DFT results

BeCu2GeTe4 in I-4; PET-OMAD-S+D3(BJ) (machine-learned potential) (remark: without LO-TO splitting); ω_max(Γ) 478 cm⁻¹
ZnHgSe2 in P21/m; rev-vdW-DF2 (remark: without LO-TO splitting); ω_max(Γ) 237 cm⁻¹